Simulation summary

DFT (r2SCAN) predicts that the Mg-Pd-Cu compound Mg₃PdCu₂ [P3̄m1] has a D(EF) of 0.33 per eV per atom.
r2SCAN+rVV10 gives AuGe₂Te₂ [C2/c] a plasma energy of 3.21 eV, a √⟨v_F²⟩ of 5.81 ×10⁵ m/s, an interconnect figure of merit ρλ of 29.2 ×10⁻¹⁶ Ω m², a plasma frequency along the direction where it is lowest of 2.76 eV, a largest principal plasma frequency of 3.52 eV and a resistivity–mean free path product along the best axis of 26.1 ×10⁻¹⁶ Ω m².
DFT (r2SCAN) predicts that Ag₈SeS₂ [C2/m] has a Bader partial charge averaged over Ag sites of 0.25 e, a Bader partial charge averaged over Se sites of -0.56 e and a Bader partial charge averaged over S sites of -0.71 e.
DFT (r2SCAN) predicts that Na₄Ga₃Ge₃O₁₂Br sodalite has an electric field gradient Vzz at O of 10.2 ×10²¹ V/m², a ηQ(O) of 0.52, an absolute value of the nuclear quadrupole coupling constant of oxygen of 6.29 MHz, a highest nuclear quadrupole resonance frequency of oxygen of 1.80 MHz and an electric field gradient Vzz at Br of 0.00 ×10²¹ V/m².
r2SCAN+U gives VSbO₂Cl [P2₁/m] a me* of 0.74 m_0.
DFT (r2SCAN) predicts that CuSe₂O₅ [P2₁/c] has a shortest Se–O distance of 1.67 Å and a shortest Cu–O distance of 1.94 Å.
DFT (r2SCAN) gives the Ta-V-Co compound Ta₂V₃Co [R3̄m] a Bader partial charge averaged over Ta sites of 0.40 e, a Bader partial charge averaged over V sites of 0.18 e and a Bader partial charge averaged over Co sites of -1.35 e.
DFT (r2SCAN) gives the zirconium rhodium antimonide Zr₆RhSb₂ [P6̄2m] a reflectance at 450 nm of 47 %, a reflectance at 550 nm of 54 %, a reflectance at 633 nm of 54 % and a reflectance at 650 nm of 54 %.
DFT (r2SCAN) predicts that the Li-Mg-Tl compound Li₂MgTl [Fm3̄m] has a Tl 6s electron count per atom (filled states) of 1.6, an EF-referenced center of mass of the occupied Tl 6s partial DOS of -6.79 eV, a Tl 6p electron count per atom (filled states) of 3.4 and an EF-referenced center of mass of the occupied Tl 6p partial DOS of -1.79 eV.
DFT (r2SCAN) gives the Ti-Pd-Au compound TiPd₂Au [Pmmn] an elastic stiffness C44 of 55.1 GPa, an elastic stiffness C55 of 50.6 GPa and an elastic stiffness C66 of 38.2 GPa.
DFT (r2SCAN) gives the cobalt aluminum germanide Co₂AlGe [P4/mmm] a heat of formation of -0.24 eV per atom.
hybrid DFT (HSE06) gives the cesium copper gallium fluoride CsCuGaF₆ [Imma] a calculated bandgap of 4.54 eV.